Computed values

According to r2SCAN meta-GGA, GaAl₂CrS₆ (C2/c) has a C44 of 56.8 GPa, a C55 of 46.0 GPa, a C66 of 34.4 GPa, a C15 of 4.6 GPa, a C25 of 13.4 GPa and a C35 of -14.4 GPa.
At the r2SCAN meta-GGA level, Cu2ZnSiTe2S2 (C2) shows a C11 of 112 GPa, a C12 of 55.9 GPa, a C13 of 42.9 GPa, a C22 of 95.6 GPa, a C23 of 55.3 GPa and a C33 of 107 GPa.
According to r2SCAN+rVV10, C₈H₁₆FeN₄Na₂O₄S₂ (P2₁/c) has a C46 of -0.9 GPa.
According to r2SCAN meta-GGA, Mg₂Rh₅ZnB₂ (P4/mbm) has a C11 of 292 GPa, a C12 of 140 GPa, a C13 of 118 GPa, a C33 of 386 GPa, a C44 of 89.2 GPa and a C66 of 91.5 GPa.
At the r2SCAN meta-GGA level, Cu₂AlF₆ (Pnnm) shows a C44 of 26.7 GPa, a C55 of 11.2 GPa and a C66 of 17.9 GPa.
At the r2SCAN meta-GGA level, CuMg₂(PO₄)₂ (P1̄) shows a C24 of 12.3 GPa, a C25 of 9.6 GPa, a C26 of -13.2 GPa, a C34 of 30.8 GPa, a C35 of 16.5 GPa and a C36 of -4.2 GPa.
At the r2SCAN meta-GGA level, BaMo3O10 (P21/c) shows a C11 of 57.1 GPa, a C12 of 39.6 GPa, a C13 of 19.2 GPa, a C22 of 157 GPa, a C23 of 49.2 GPa and a C33 of 97.7 GPa.
At the r2SCAN meta-GGA level, ZrPN3 (C2/c) shows a C46 of -12.4 GPa.